Computed values

[DD-PBE0 on HSE06 geometries] cubic indium sesquioxide, (Ga(In) + Mo(In)) complex, charge +2, spin 1/2, on the In site with 6 O at a mean 2.19 Å and the In site with 6 O at a mean 2.19 Å, about C1 symmetry, nucleus: In with 6 O at 2.11 to 2.30 Å, 3.37 Å from the atom with the most spin: quadrupolar coupling constant C_Q of ¹¹⁵In = 173 MHz, N↑ − N↓ in the atom's Voronoi cell = 0.010 electrons